DFT results

Compound & System & Method & Remark & ΔE$_{TS}$ relative to the clean surface (gas-phase reference for both) [eV] \\
\hline
reaction HCOOH* → HCO* + OH* on Ru(0001) precovered with 1.3 (EtCp) per nm² & 1.59 nm² cell & optB88-vdW//rev-vdW-DF2 & the same calculation in rev-vdW-DF2 missed its lab check on clean surfaces' barriers; the clean surface's cell may differ in width & -0.02 \\